{"compound": "freestanding (001)-oriented antipolar Pbca ZrO2 thin film with a thickness of 6 cation layers", "system": "indexed on a 10.1 × 5.3 × 5.1 Å cell, at +1.5% biaxial strain, bare", "method": "r²SCAN+rVV10", "remark": "not checked against measurements; the k-mesh can miss a band edge", "E_vac − E_VBM averaged over both surfaces [eV]": 8.05, "χ (mean of both faces) [eV]": 4.04, "computed bandgap energy (counting any surface states) [eV]": 4.01}
{"compound": "substrate-free HfO2 film with a thickness of 8 cation layers, cut parallel to the (110) plane of the polar Pca21 crystal", "system": "polar axis c, at -1.5% biaxial strain, bare", "method": "one-shot HSE06 on r²SCAN+rVV10 orbitals and geometries", "remark": "not checked against measurements; the k-mesh can miss a band edge", "E_vac − E_VBM averaged over both surfaces [eV]": 6.45, "χ (mean of both faces) [eV]": 1.36, "computed bandgap energy (counting any surface states) [eV]": 5.08}